Calculated properties

Ti8Ta2Al4C5Cl (space group Pm, #6), near pair; PBEsol (remark: doubtful); interaction energy of the pair (negative for attraction) 0.310 eV
Pt3Cu16Au2Zn3 (space group P1), close pair; r2SCAN (remark: doubtful: the reference from which the result counts may be unsound); interaction energy of the pair (negative for attraction) 0.032 eV
HfW2MoSi7As (space group Cmmm), far pair; HSE06 (remark: doubtful: it includes the strain energy of another functional's geometry); interaction energy of the pair (negative for attraction) 0.117 eV
Mg5PbGe6O18 (space group P1), close pair; LDA (remark: doubtful: it includes the strain energy of another functional's geometry); interaction energy of the pair (negative for attraction) -0.717 eV